transition-state theory on r2SCAN-D4//PBE0-D3(BJ) run on gas-phase reaction AsH2(NHtBu) → AsH + tBuNH2 (remark: not checked against measurements; the products need a change of spin) finished: log10 k∞ (s⁻¹) at 200 °C = -5.7, log10 k∞ (s⁻¹) at 300 °C = -2.4, log10 k∞ (s⁻¹) at 400 °C = 0.0
r2SCAN ΔSCF run on 2H-MoS2 (space group P63/mmc), N on S's site next to P on S's site, 2H polytype, at the measured lattice, charge 0, atom: P with 1 N at 2.02 Å and 3 Mo at 2.42 Å, part of the defect (remark: such values missed their lab check, which had only other elements) finished: P 2p XPS chemical shift vs. P on the S site (q = -1) = 1.72 eV, initial-state component of the P 2p XPS chemical shift, referenced to phosphorus substituting for sulfur in the -1 charge state = 1.66 eV, core-hole screening contribution to the P 2p binding-energy shift with respect to substitutional P_S with charge -1 = 0.06 eV
r2SCAN+rVV10 run on wurtzite Al0.67Sc0.33N with Y on 16.7% of the cation sites, (0001) film at -1% biaxial strain, one quasi-random Al24Sc16Y8N48 cell (remark: this method missed its lab check) finished: ion-clamped dielectric constant perpendicular to c = 5.39, ε∞ (E ∥ c) = 5.56
rev-vdW-DF2 run on coincidence interface of Cu(111) with two sheets of 2H-MoS2, matched at 19:12 surface cells, rotated by 6.6°, MoS2 strained by -0.2% and -0.2% (remark: not checked against measurements; an idealized interface) finished: work of cleaving inside the Cu, leaving its interfacial layer attached = 2.90 J m-2
transition-state theory on rev-vdW-DF2//r2SCAN+rVV10 run on amorphous SiO2 with 4.1 F per nm², Mo(CO)6 adsorbed, 1.45 nm² cell (remark: not checked against measurements; one patch of a glass that a learned potential made; the slab has a lower form) finished: log10 of the first-order rate constant for molecular desorption in s⁻¹ at 150 °C = 12.5
HSE06 on r2SCAN+rVV10 geometries run on monoclinic (P21/c) Hf0.5Zr0.5O2 with Ca on 3.12% of the cation sites and compensating vacancies on 1.56% of the O sites, clamped to the polar phase's (111) plane at +2% biaxial strain, in its own lowest orientation, one quasi-random Zr16Hf15CaO63 cell (remark: not checked against measurements) finished: calculated energy gap (counting any defect levels) = 5.14 eV
r2SCAN+rVV10 with PBEsol's Born charges and ε∞ run on Ruddlesden-Popper-type Ca4Hf3O10, stress-free, space group P21/c, the ideal Ruddlesden-Popper cell's axes a ≤ b, single domain at 0 K and fixed strain (remark: not checked against measurements; the Ruddlesden-Popper cell can't hold tilts that may lower it) finished: large-signal permittivity along b over ±1 MV/cm = 21.7, induced dielectric polarization P_ind (E ∥ b, 1 MV/cm) = 1.83 μC/cm², charged energy density for a b-axis field of 1 MV/cm = 0.91 J/cm³
rev-vdW-DF2 run on otherwise H-covered Si(110), band of the antisymmetric deformation of SiH3 bonded to Ge (4 modes per cell) at the reacting site after the step Si2H6(g) → SiH3* + SiH3* (at two bonded surface atoms (bare Ge and bare Ge)), 1.3 nm² cell (remark: not checked against measurements; the product may have lower forms) finished: IR intensity per cell with the field normal to the surface = 4.3 km/mol